DFT results

| compound | system | theory | remark | energy relative to 1 perovskite SrTiO3 + 1 rock-salt SrO [meV per formula unit] |
|---|---|---|---|---|
| Ruddlesden-Popper-type Sr2TiO4 | unstressed | DFT (PBEsol) | not checked against measurements | -196.2 |